DFT results

r²SCAN predicts that carbon at the oxygen position (next to 3 Al) in calcium titanate-type magnesium aluminate (4.17% C-doped) has a net magnetic moment of the simulation cell (spin only) of 2 μB and a largest single-site spin moment (m$_{max}$) of 1.067 μB. r²SCAN+D4 gives a neutral gold vacancy in monoclinic MgAu$_2$O$_4$ (C2/c) (supercell of 28 atoms) a net magnetic moment of the simulation cell (spin only) of 3 μB and a largest single-site spin moment (m$_{max}$) of 0.713 μB. GGA-PBEsol predicts that lithium at the zinc position in rhombohedral ZnMn$_3$O$_7$ (R-3) (on 1 of 4 sublattice sites) (remark: not the ground state) has a net magnetic moment of the simulation cell (spin only) of 35 μB and a largest single-site spin moment (m$_{max}$) of 2.513 μB. r²SCAN predicts that germanium at the phosphorus position (site 1 of 2) in monoclinic Mg$_2$Sn$_2$P$_3$As (C2) (on 1 of 12 sublattice sites) has a net magnetic moment of the simulation cell (spin only) of 1 μB and a largest single-site spin moment (m$_{max}$) of 0.334 μB. DD-r²SCANH gives nickel at the bismuth position in rhombohedral Ba$_2$BiTaO$_6$ (on 1 of 4 sublattice sites) a net magnetic moment of the simulation cell (spin only) of 3 μB and a largest single-site spin moment (m$_{max}$) of 1.839 μB. AM05 predicts that N substituting for S (site 2 of 3) in Pb6S5Se (P-3m1) (1 in 15) (remark: doubtful) has a net magnetic moment of the simulation cell (spin only) of 0.007 μB and a largest single-site spin moment (m$_{max}$) of 0.001 μB. GGA-PBEsol predicts that a neutral Cl vacancy (4-fold site) in KGeCl3 (P-1) (30-atom cell) has a net magnetic moment of the simulation cell (spin only) of 1 μB and a largest single-site spin moment (m$_{max}$) of 0.214 μB. r²SCAN gives a neutral phosphorus-on-iron antisite in grattarolaite (Fe$_3$PO$_7$) (supercell of 33 atoms) (remark: not the ground state) a net magnetic moment of the simulation cell (spin only) of 38 μB and a largest single-site spin moment (m$_{max}$) of 4.128 μB.